Computed values

crystal & symmetry & case & theory & result \\
\hline
AgCuRh₄ & Amm2 & same cell size and shape as Co₄AgCu & PBEsol+DMFT & computed band gap 0.00 eV \\
GeSi₇Sn₆ & Imm2 & at p = 8 GPa & DFT-PBEsol & volume 23.5 A^3/atom \\